Computed values

Within r2SCAN-D4//ωB97X-D3(BJ), the gas-phase ion-pair dissociation e⁻ + TaS2 → TaS⁺ + S⁻ + e⁻ (remark: not checked against measurements; a ground state's spin is unsure) is found to have a thermochemical threshold energy at 0 K of 10.77 eV.
The reaction Si-O + H2O → Si-OH + H-O of one molecule with one Si-O bond in methylated silica glass (SiCOH) with three Si atoms per methyl group (simulation cell Si30C10O55H30) (for one representative 1.6 Å Si–O bond, attacked Si coordinated by 4 O, leaving O by 2 Si, Si–O–Si angle 164°) was studied in r2SCAN on r2SCAN+rVV10 geometries (remark: barely checked against measurements; the glass is a bond-switching model; probably about 0.2 eV too low, to judge by coupled cluster on molecules; a higher saddle may lie on the way), where its transition-state energy (relative to the free gas and the empty glass) equals 1.72 eV and its activation barrier (from the molecule's lowest state beside the bond) equals 1.95 eV.
Within DFT (r2SCAN), a Zn atom (bonded to 3 O at 1.84 to 1.96 Å) in amorphous mixed oxide of indium, gallium and zinc in the atomic proportions 2:1:1 (quenched, defect-free, sample ID 6) (remark: such values missed their lab check; a learned potential made the glass) is found to have a quadrupole coupling C_Q of ⁶⁷Zn of 53.2 MHz and a field-gradient asymmetry η of 0.47.
Cr(Si) in zinc-blende GeSi in No. 216 (chemically ordered model, uncharged defects at 1E20/cm³, 2 unpaired e⁻ per defect) was studied in PBEsol (partly with r2SCAN force constants) + T-matrix and Boltzmann transport (remark: the same calculation in r2SCAN missed its lab check; leaves out scattering by the defect's spin or reorientation; from a small supercell, whose images affect the defect strongly; the real, disordered material conducts heat much less well), where its mean phonon-defect scattering rate (0.5 THz) equals 0.041 ns⁻¹, its mean phonon-defect scattering rate (1 THz) equals 0.78 ns⁻¹, its mean phonon-defect scattering rate (1.5 THz) equals 6.1 ns⁻¹, its mean phonon-defect scattering rate (2 THz) equals 130 ns⁻¹, its mean phonon-defect scattering rate (3 THz) equals 81 ns⁻¹ and its mean phonon-defect scattering rate (4 THz) equals 73 ns⁻¹.
The reaction Si-C + HBr → Si-Br + H-C of one molecule with one Si-C bond in Si36N22C28H54 model of a-SiCN:H at 39 at% H (at one 1.89 Å bond picked for a low transition state, with the attacked Si bonded to 1 H, 2 N and 1 C, and the leaving C to 1 H and 3 Si at angles of 99°, 112° and 124° to the bond, at the transition state) was studied in r2SCAN+rVV10 (remark: the glass is a bond-switching model; the highest of 2 saddles), where its Bader charge of the attacked Si equals 2.86 e, its Bader charge of the leaving C equals -1.93 e, its Bader charge of the molecule's Br equals -0.50 e and its Bader charge of the transferred H equals 0.29 e.
Within ωB97M-V//ωB97X-D3(BJ), the gas-phase dissociative electron attachment e⁻ + Ru(C6H6)(chd) → Ru(C6H6)⁻ + chd (chd: 1,3-cyclohexadiene) (remark: not checked against measurements) is found to have a thermochemical threshold energy at 0 K of 3.12 eV.
Within PBEsol on HSE06 geometries, the Sb(Si)–C(i) pair in Si (charge 0, spin 1/2, about Cs symmetry, nucleus: Si with 4 Si at 2.33 to 2.36 Å, 3.71 Å from the atom with the most spin, mean of 2 alike) (remark: the isotropic part lacks core polarization) is found to have an isotropic ²⁹Si hyperfine coupling a of -15.2 MHz and an axial ²⁹Si hyperfine coupling b (A∥ = a + 2b) of -2.78 MHz.
Cl(N) in AlN (charge -1, spin 1/2, about Cs symmetry, nucleus: N with 4 Al at 1.88 to 1.99 Å, 1.99 Å from the atom with the most spin, mean of 2 alike) was studied in hybrid DFT (HSE06), where its isotropic ¹⁴N hyperfine coupling a equals 13.4 MHz, its axial ¹⁴N hyperfine coupling b (A∥ = a + 2b) equals 1.02 MHz, its quadrupole coupling eQVzz/h of ¹⁴N equals -0.33 MHz, its field-gradient asymmetry η equals 0.55, its net spin on the atom (in its Voronoi cell) equals 0.029 electrons and its net s spin on the atom (in its PAW sphere) equals 0.004 electrons.
Within B3LYP-D4/C-PCM, ethylenediamine-promoted aqueous Si-Si hydrolysis in Si(OH)3-SiH3 (Si cluster model) (3 added explicit waters, c(etchant) = 1 mol/L, along the associative path) (remark: this method missed its lab check) is found to have a Gibbs energy rise at 25 °C (between the two points that set ωB97M-V's barrier) of 66.5 kJ/mol.
Within r2SCAN+rVV10, HNMe2 adsorbed on amorphous SiO2 with 4.1 OH per nm² (molecular adsorption, coverage 0.69 nm⁻²) (remark: one small patch, and a learned potential made the glass; the surface is metastable, as it has a lower form; at best metastable, as a reacted form is lower in r2SCAN+rVV10) is found to have a net Bader charge on the adsorbate of 0.13 e and a vacuum level shift on adsorption of -0.41 eV.
Within PBE0-D3(BJ), the gas-phase reaction Zr(NMe2)3(acac) → Zr(NMe2)3 + acac (acac: acetylacetonato) is found to have a shortest Zr-O distance to the leaving ligand in the reactant of 2.173 Å, a longest Zr-O distance to the leaving ligand in the reactant of 2.186 Å, a total Wiberg-Mayer bond order to the leaving ligand of 0.88, a Bader charge on the leaving ligand in the reactant of -0.73 e and an electronic dissociation energy to unrelaxed fragments of 604 kJ/mol.
Within harmonic transition-state theory on r2SCAN+rVV10//rev-vdW-DF2, the elementary step Ta(NH)Br(ad) → TaBr(ad) + NH(ad) on ε-TaN(10-11) terminated by N atoms (remark: the same calculation in rev-vdW-DF2 missed its lab check on barriers; the saddle has no imaginary mode on a rigid slab) is found to have a log10 of the forward rate constant in s⁻¹ (200 °C) of 3.1, a log10 of the forward rate constant in s⁻¹ (300 °C) of 4.8, a log10 of the forward rate constant in s⁻¹ (400 °C) of 5.9 and a log10 of the backward rate constant in s⁻¹ (300 °C, per site at unit coverages) of 7.7.
a free-standing (001) film of 7 cation layers cut from monoclinic (P21/c) ZrO2 (bare) was studied in r2SCAN+rVV10 (remark: not checked against measurements; the k-mesh can miss a band edge), where its electron affinity (from the bulk band edge, mean of both faces) equals 3.46 eV.
The reaction Si-O + HCl → Si-Cl + H-O of one molecule with one Si-O bond in organosilica glass (SiCOH) with equimolar CH3 and Si (model composition Si22C22O33H66) (single site chosen for low product energy, bond length: 1.65 Å, attacked Si coordination: 3 O + 1 C, leaving O coordination: 2 Si, bond angle at that O: 128°) was studied in r2SCAN on r2SCAN+rVV10 geometries (remark: barely checked against measurements; the glass is a bond-switching model; probably about 0.2 eV too low, to judge by coupled cluster on molecules), where its transition-state energy (relative to the free gas and the empty glass) equals 1.28 eV and its activation barrier (from the molecule's lowest state beside the bond) equals 1.27 eV.
the reactant complex of the gas-phase reaction CoCp(CO) + SiF(OH)(OSiH3)2 → CoH(OSiF(OSiH3)2)Cp(CO) (triplet; second reactant: a molecular model of a silanol beside a fluoride; surface modeled: silica) was studied in ωB97M-V//ωB97X-D3(BJ) (remark: not checked against measurements), where its enthalpy at 298 K relative to the separated reactants equals -44.9 kJ/mol.
the reaction (1/2) Mo2(O2CCF3)4(cr) → MoC4F6O4(g) (molecular crystal, space group P-1, Z = 1 in the primitive cell) was studied in rev-vdW-DF2 (remark: this method missed its lab check on differences between like compounds), where its change in zero-point energy on sublimation equals -8.5 kJ/mol.
Within ωB97M-V//ωB97X-D3(BJ), the gas-phase DEA reaction e⁻ + SbS → Sb + S⁻ (remark: not checked against measurements) is found to have a thermochemical threshold energy at 0 K of 1.48 eV.
The Ga(Zn)–Va(Zn) pair in ZnO (charge 0, spin 1/2, about C1 symmetry, nucleus: O with 4 Zn at 1.96 to 1.99 Å, 3.01 Å from the atom with the most spin, the higher in isotropic coupling's size of 2 such) was studied in hybrid DFT (HSE06), where its net p spin on the atom (in its PAW sphere) equals 0.029 electrons.
the gas-phase dissociative ionization e⁻ + SnH3(NMe2) → SnH3⁺ + NMe2 + 2 e⁻ was studied in ωB97M-V//ωB97X-D3(BJ) (remark: not checked against measurements), where its thermochemical threshold energy at 0 K equals 10.08 eV.
Within PBEsol ΔSCF on r2SCAN+rVV10 geometries, a W atom (in Cl5W; bonded to 5 Cl, and to 3 Ir of the surface) of reacted WCl6 (split into Cl5W (on Ir) and Cl (on Ir)) on Ir(111) (clean surface) (adsorbed at an areal density of 0.98/nm²) (remark: not checked against measurements; other products may be lower; less sure for a transition metal in a compound) is found to have a core-level W 4f7/2 binding-energy shift (relative to W bonded to 6 Cl in gaseous WCl6, after adding the adsorbate-free surface's work function) of -4.59 eV.
An In atom (neighbours O at 2.14, 2.17, 2.19, 2.19 and 2.20 Å; nearest metal Zn at 3.10 Å; 1.94 Å from the defect) at an O vacancy (charge +1; the missing O was bonded to 1 In, 2 Ga and 1 Zn; nearest metals Ga at 1.8 Å, In at 1.9 Å, Ga at 2.5 Å, Zn at 2.6 Å and Ga at 3.8 Å) in amorphous mixed oxide of indium, gallium and zinc in the atomic proportions 1:2:1 was studied in LAK on r2SCAN geometries (remark: not checked against measurements; a learned potential made the glass; the isotropic part lacks core polarization; this form is never the stable one in HSE06), where its isotropic ¹¹⁵In hyperfine coupling equals 886 MHz, its principal ¹¹⁵In hyperfine value (smallest in size) equals 842 MHz, its principal ¹¹⁵In hyperfine value (middle in size) equals 843 MHz and its principal ¹¹⁵In hyperfine value (largest in size) equals 974 MHz.
Rh in Fm-3m (under a constant hydrostatic pressure of 8 GPa, in tension along [100], other stresses relaxed, stress and strain counted from the hydrostatic state) was studied in DFT (r2SCAN) (remark: run without spin, though a magnetic state lies lower at the highest stress), where its transverse strain (perpendicular to the load and to [010], at 1% tensile strain) equals -0.3 %, its transverse strain (perpendicular to the load and to [010], at 2.5% tensile strain) equals -0.7 %, its transverse strain (perpendicular to the load and to [010], at 5% tensile strain) equals -1.4 %, its transverse strain (perpendicular to the load and to [010], at 7.5% tensile strain) equals -2.0 % and its transverse strain (perpendicular to the load and to [010], at 10% tensile strain) equals -2.6 %.
Within hybrid DFT (HSE06), In on B's site beside a vacancy of N in free-standing monolayer h-BN (remark: depends on the cell's size; a lower bound, as the guest's own compounds aren't counted; not checked against measurements) is found to have a formation energy when neutral (B-rich, with In from solid In) of 7.12 eV and a formation energy when neutral (N-rich, with In from solid In) of 7.12 eV.
the gas-phase silylation reaction RhCl(PF3)2 + SiH2Cl2 → Rh(SiHCl2)(PF3)2 + HCl was studied in PBE0-D3(BJ)//ωB97X-D3(BJ) (remark: not checked against measurements), where its reaction enthalpy at 298 K equals 16.5 kJ/mol.